First-principles data

strontium titanium oxide (Sr$_{3}$TiO$_{5}$) (P4/ncc, #130) by r2SCANh -> volume 16.0 Å³/atom
LaVO4 (I41/a), (001) surface by DFT-r2SCAN (remark: on (001), nearest to O and V) -> energy of H2's fragments side by side in r2SCAN 0.85 eV
Fe$_{3}$Ni$_{13}$ intermetallic (Im$\bar{3}$m, #229) by DFT-r2SCAN -> shear modulus 106 GPa, Young's modulus 272 GPa
GeC$_{6}$As$_{2}$H$_{18}$Cl$_{4}$ (P2$_{1}$/c, #14), (012) surface by r2SCAN+rVV10 -> surface energy 0.15 J/m2
palladium vanadium oxide (PdV$_{2}$O$_{6}$) (C2/c, #15) by DFT-r2SCAN -> net magnetic moment 0.00 μB/atom
InSiS$_{3}$ (P1, #1) by DFT-r2SCAN -> density 3.25 g/cm³, energy above competing phases 27 meV/atom, cohesive energy 3.90 eV/atom
BaPtGaSn$_{2}$ intermetallic (I4mm, #107) by r2SCAN+rVV10 -> volume 24.9 Å³/atom
CaAl$_{5}$ intermetallic (Cmcm, #63) by DFT-r2SCAN -> mean energy of a set of vacancies 0.59 eV
MnFe$_{2}$Co$_{3}$ intermetallic (P4/mmm, #123) by OFR2 -> formation energy -0.13 eV/atom
platinum silicide (Pt$_{3}$Si$_{2}$) (Cmcm, #63) by DFT-PBEsol -> shear modulus 66 GPa, Young's modulus 180 GPa
α-ferric oxide (R$\bar{3}$c, #167) by DFT-HSE06 -> formation energy -1.76 eV/atom; vs measured: formation enthalpy = -824.4 kJ/mol, or -1.709 eV/atom (hematite, 298 K)
Cu2Hg3S4 (P21/c) by the study of doping limits (r2SCAN+rVV10, against HSE06's band edges) -> p-type doping limit above the valence-band top 0.23 eV, n-type doping limit below the conduction-band bottom 0.41 eV, lower doping limit 0.23 eV